{"formula": "2H-MoS2", "sg": "P63/mmc", "case": "vacancy of Mo next to interstitial H, 2H polytype, at the measured lattice, charge -3, Cs symmetry", "xc": "r²SCAN", "remark": "the structure may be metastable in r2SCAN", "length of the defect's H-S bond [angstrom]": 1.354, "net integrated spin magnetization [Bohr magnetons]": 0}